Computed values

[r²SCAN+U] Ni3(SeO3)3·H2O in P-1: n(O 2p) per atom summed over filled states = 5.0, occupied O 2p band center relative to the valence band maximum = -3.31 eV
[DFT (r2SCAN)] monoclinic SnAg2YSe4 in #10: n(Se 4p) per atom summed over filled states = 4.7, Se 4p-band center vs. EF (occupied states) = -3.03 eV
[r²SCAN+rVV10] orthorhombic Ba3OTe2 in #62: n(Te 5p) per atom summed over filled states = 5.3, occupied Te 5p band center relative to the valence band maximum = -0.99 eV
[r²SCAN+rVV10] orthorhombic SnAg2SeS2 in #36: n(Ag 4d) per atom summed over filled states = 9.8, occupied Ag 4d band center relative to the valence band maximum = -3.18 eV, n(Sn 5s) per atom summed over filled states = 1.2, occupied Sn 5s band center relative to the valence band maximum = -8.71 eV, n(Sn 5p) per atom summed over filled states = 2.0, n(Se 4p) per atom summed over filled states = 4.6
[r²SCAN+U] monoclinic CoMgBi2O6 in #14: n(O 2p) per atom summed over filled states = 5.0, O 2p-band center vs. EF (occupied states) = -3.25 eV
[r²SCAN+U+rVV10] monoclinic WNaBr6 in #15: n(W 5d) per atom summed over filled states = 4.3, n(Br 4p) per atom summed over filled states = 5.3, occupied Br 4p band center relative to the valence band maximum = -1.91 eV
[DFT (r2SCAN)] Sc3Pd4Ga in P4/mmm: n(Sc 3d) per atom summed over filled states = 1.7, Sc 3d-band center vs. EF (occupied states) = -2.64 eV, n(Pd 4d) per atom summed over filled states = 9.3, Pd 4d-band center vs. EF (occupied states) = -3.70 eV, n(Ga 4s) per atom summed over filled states = 1.3, Ga 4s-band center vs. EF (occupied states) = -6.78 eV
[DFT (r2SCAN)] tetragonal Ga2Rh4MnMg in #123: n(Mn 3d) per atom summed over filled states = 5.5, Mn 3d-band center vs. EF (occupied states) = -2.87 eV, n(Rh 4d) per atom summed over filled states = 8.5, Rh 4d-band center vs. EF (occupied states) = -2.55 eV, n(Ga 4s) per atom summed over filled states = 1.2, Ga 4s-band center vs. EF (occupied states) = -7.28 eV
[DFT (r2SCAN)] tetragonal Ag2CeGe2 in #139: n(Ce 5d) per atom summed over filled states = 2.1, Ce 5d-band center vs. EF (occupied states) = -2.62 eV, n(Ce 4f) per atom summed over filled states = 1.2, Ce 4f-band center vs. EF (occupied states) = -0.68 eV, n(Ag 4d) per atom summed over filled states = 9.8, Ag 4d-band center vs. EF (occupied states) = -5.40 eV
[r²SCAN+rVV10] tetragonal Ti2Gd2O5Te2 in #139: n(Gd 5d) per atom summed over filled states = 1.7, Gd 5d-band center vs. EF (occupied states) = -3.86 eV, n(Gd 4f) per atom summed over filled states = 7.1, Gd 4f-band center vs. EF (occupied states) = -4.78 eV, n(Ti 3d) per atom summed over filled states = 2.0, Ti 3d-band center vs. EF (occupied states) = -5.91 eV
[r²SCAN+U] Sr2Cu(SeO3)2Cl2 in P21/c: n(Cu 3d) per atom summed over filled states = 9.2, occupied Cu 3d band center relative to the valence band maximum = -3.42 eV, n(Se 4p) per atom summed over filled states = 2.1, occupied Se 4p band center relative to the valence band maximum = -5.06 eV, n(Cl 3p) per atom summed over filled states = 5.8, occupied Cl 3p band center relative to the valence band maximum = -1.21 eV
[DFT (r2SCAN)] cubic InCuPtY in #216: n(Y 4d) per atom summed over filled states = 2.3, Y 4d-band center vs. EF (occupied states) = -2.80 eV, n(Pt 5d) per atom summed over filled states = 9.0, Pt 5d-band center vs. EF (occupied states) = -3.28 eV, n(Cu 3d) per atom summed over filled states = 9.7, Cu 3d-band center vs. EF (occupied states) = -3.01 eV
[DFT (r2SCAN)] hexagonal Rh6MoV in #187: n(V 3d) per atom summed over filled states = 3.7, V 3d-band center vs. EF (occupied states) = -2.29 eV, n(Mo 4d) per atom summed over filled states = 5.1, Mo 4d-band center vs. EF (occupied states) = -3.35 eV, n(Rh 4d) per atom summed over filled states = 8.2, Rh 4d-band center vs. EF (occupied states) = -3.33 eV
[r²SCAN+rVV10] orthorhombic CsCaI3 in Pnma: n(Cs 5p) per atom summed over filled states = 6.0, occupied Cs 5p band center relative to the valence band maximum = -7.00 eV, n(I 5p) per atom summed over filled states = 5.7, occupied I 5p band center relative to the valence band maximum = -0.97 eV
[DFT (r2SCAN)] trigonal GaInMgF6 in #149: n(Ga 4p) per atom summed over filled states = 0.6, occupied Ga 4p band center relative to the valence band maximum = -5.57 eV, n(F 2p) per atom summed over filled states = 5.6, occupied F 2p band center relative to the valence band maximum = -4.29 eV
[DFT (r2SCAN)] tetragonal AgRu2Y3 in #123: n(Y 4d) per atom summed over filled states = 2.1, Y 4d-band center vs. EF (occupied states) = -1.87 eV, n(Ru 4d) per atom summed over filled states = 7.5, Ru 4d-band center vs. EF (occupied states) = -1.62 eV, n(Ag 4d) per atom summed over filled states = 9.8, Ag 4d-band center vs. EF (occupied states) = -5.21 eV